DFT results

Tb4As2Se3 (Cm) by r2SCAN+rVV10 (remark: 4f moments left out) => net magnetic moment 0.0 μB per atom
Ti₁₀Ge₅N₁₈ (Cm) by r²SCAN => net magnetic moment 0.0 μB per atom